θ-copper dialuminide in I4/mcm; PBEsol; lattice constant a: 6.0002 Å; lattice constant c: 4.817 Å; vs measured: a = 6.05, c = 4.87 Å (C16, stable form)
In/Ta co-doped tetragonal Hf0.5Zr0.5O2 (P42/nmc) with 3.12% In and 3.12% Ta on the cation sites, no applied stress, one SQS realization with cell contents Hf15Zr15InTaO64; HSE06 on r2SCAN+rVV10 geometries (remark: not checked against measurements); highest filled level relative to the polar Pca21 phase's (aligned at the anions): -0.15 eV; lowest empty level relative to the polar Pca21 phase's (aligned at the anions): 0.11 eV